DFT results

cubic AlSb, -3% axial strain along [111] at fixed cross-section / PET-MAD-S 1.6 (machine-learned potential) / energy relative to the unstrained structure 7.677 meV/atom / uniaxial stress σ (positive in tension) -2.913 GPa
elpasolite K2NaAlF6, +2% (111) biaxial strain, out-of-plane dimension fixed / PET-MAD-S 1.6 (machine-learned potential) / energy relative to the unstrained structure 3.844 meV/atom / direction-averaged in-plane stress σip (positive for tension) 2.231 GPa
monoclinic Sc4AlN5 [C2/m, monoclinic], (010) in-plane biaxial strain of -1.5% / DFT (PBE) / energy relative to the unstrained structure 7.589 meV/atom / direction-averaged in-plane stress σip (positive for tension) -7.326 GPa
rhombohedral InGa2AlO6 [R3, rhombohedral], (0001) in-plane biaxial strain of +0.5% / MACE-MPA-0 (machine-learned potential) / energy relative to the unstrained structure 0.694 meV/atom / direction-averaged in-plane stress σip (positive for tension) 2.083 GPa
orthorhombic ZnSnPAs [Pmm2, orthorhombic], -0.5% axial strain in the [010] direction / rev-vdW-DF2 / energy relative to the unstrained structure 0.736 meV/atom / uniaxial stress σ (positive in tension) -0.505 GPa
high quartz (SiO2), (0001) in-plane biaxial strain of +1.2% / Tersoff (force field) / energy relative to the unstrained structure 1.343 meV/atom / direction-averaged in-plane stress σip (positive for tension) 1.257 GPa
rhombohedral AlIn3O6 [R3, rhombohedral], (0001) in-plane biaxial strain of +1.6% / PET-OMat-S (machine-learned potential) / energy relative to the unstrained structure 6.418 meV/atom / direction-averaged in-plane stress σip (positive for tension) 5.308 GPa
cubic LaAlO3 [Pm-3m, cubic], (111) in-plane biaxial strain of +1% / DFT (PBEsol) / energy relative to the unstrained structure 3.128 meV/atom / direction-averaged in-plane stress σip (positive for tension) 4.530 GPa
trigonal Hg2STe [P3m1, trigonal], -1% axial strain in the [0001] direction / Stillinger-Weber (force field) / energy relative to the unstrained structure 0.503 meV/atom / uniaxial stress σ (positive in tension) -0.562 GPa
cubic LuYCo4 [F-43m, cubic], -2% axial strain in the [110] direction / PET-OMat-S (machine-learned potential) / energy relative to the unstrained structure 1.554 meV/atom / uniaxial stress σ (positive in tension) -1.702 GPa
tetragonal Ga5PAs4 [I-4, tetragonal], (001) in-plane biaxial strain of -1.5% / GFN1-xTB (tight binding) / energy relative to the unstrained structure 3.066 meV/atom / direction-averaged in-plane stress σip (positive for tension) -1.410 GPa
monoclinic Mo4SSe7 [Cm, monoclinic], +1.6% axial strain along [010] at fixed cross-section / PET-OMat-S+D3(BJ) (machine-learned potential) / energy relative to the unstrained structure 2.702 meV/atom / uniaxial stress σ (positive in tension) 2.697 GPa
KBe2BO3F2 [R32], +1.6% uniaxial strain along [11-20] / DFT (PBEsol) / energy relative to the unstrained structure 1.738 meV/atom / uniaxial stress σ (positive in tension) 3.108 GPa
orthorhombic Sr2PtO2S2 [Imm2, orthorhombic], +1% axial strain along [001] at fixed cross-section / DFT (PBE) / energy relative to the unstrained structure 0.863 meV/atom / uniaxial stress σ (positive in tension) 1.608 GPa
monoclinic BiSb3Se4Te2 [Pm, monoclinic], (001) in-plane biaxial strain of +2.4% / r²SCAN+D3(BJ) / energy relative to the unstrained structure 7.462 meV/atom / direction-averaged in-plane stress σip (positive for tension) 1.627 GPa
In3P2As [P3m1], +1% biaxial strain in the (0001) plane / PBE+D3 / energy relative to the unstrained structure 2.050 meV/atom / direction-averaged in-plane stress σip (positive for tension) 1.221 GPa